Calculated properties

[r2SCAN+rVV10] bare amorphous InGaZnO4, surface Ga atom (bonded to 3 O, and to C of the adsorbate; 1.0 Å below the adsorbate-free surface's top heavy atom) beside reacted AlEt3 (split into C4H10Al (on O) and C2H5 (on Ga)), coverage 0.86 per nm² (remark: one small patch, and a learned potential made the glass; other products may be lower): shortest bond length Ga-O = 1.85 Å, longest bond length Ga-O = 1.94 Å, bond length Ga-C (to the adsorbate) = 1.95 Å